Computed values

TlAs$_3$O$_8$ [P-3, no. 147] by r2SCAN → shear modulus μ 28 GPa, E 68 GPa
Sm$_2$Ga$_3$Ge [Pmm2, no. 25] by r²SCAN+rVV10 → compression modulus 87 GPa
Ni$_3$Sn (021) surface [Pmmn, no. 59], spin polarization neglected by r2SCAN → γ$_{surf}$ 1.64 J m⁻²
La$_3$Lu$_2$Ga$_3$O$_{12}$ [Ia-3d, no. 230] by an optimally tuned hybrid (PBE-based) → tuned short-range Fock exchange fraction α 27.0 %, second central moment of the Wannier function used in the tuning procedure 1.36 Å²
LiSc2O3 [Immm] by r2SCAN → mass density 3.91 g/cm^3, energy above the lowest-energy combination of other phases 37 meV/atom, E$_{coh}$ per atom 6.23 eV/atom, density of states at the Fermi energy 0.25 per eV per atom
Sc2Ni3Ge5 [Cmc21], (010) surface, no spin by r2SCAN → γ$_{surf}$ 0.90 J m⁻²
Bi2TeO6 [Cmce], Ge on Te's site by r²SCAN, against HSE06's band edges → defect acceptor level above the valence band edge 0.89 eV, deepest defect transition level, from the nearer of the VBM and CBM 0.89 eV
Tb4Se5 [I4/m] by r²SCAN+rVV10 → crystal elongation from the Wulff construction 1, Wulff shape flatness 1.122, relative area of the most exposed facet family in the Wulff construction 60 %, ⟨γ⟩_Wulff 0.72 J m⁻², energy of formation for a particle 5 nanometres in size -2.013 eV/atom, degree of sphericity of the equilibrium crystal habit 0.82
pyrophyllite dehydroxylate (Al$_2$Si$_4$O$_{11}$), arsenic substituting for silicon by the study of a defect (r²SCAN+rVV10, against HSE06's band edges, with one trapped carrier's self-interaction removed) → defect formation energy at mid-gap under the most favorable growth conditions 1.54 eV
LaS$_3$ [Cmcm, no. 63] by r²SCAN+D4 → ΔE$_f$ -1.33 eV/atom
Zr$_3$GeO$_8$ [I-42m, no. 121] by r²SCAN, for its lowest face → surface energy 1.34 J m⁻²
ZnAlSbTe (112) surface [Pmm2, no. 25] by r²SCAN+rVV10 → γ$_{surf}$ 0.58 J m⁻²